First-principles data

## Na2BaMnI6 (sodium barium manganese iodide) (R3, #146)
r2SCAN+U+rVV10 results
in-plane (ab) hole effective mass: 8.8 m_e
hole effective mass along the c axis: 30 m_e

## Tl3Pb2NpSe6 (thallium lead neptunium selenide) (C2/m, #12)
r2SCAN+rVV10 results
hole effective mass at 18 degrees from the direction perpendicular to the bc plane: 1.2 m_e
hole effective mass at 18 degrees from the crystallographic c direction: 1.4 m_e
hole effective mass along [010]: 2.4 m_e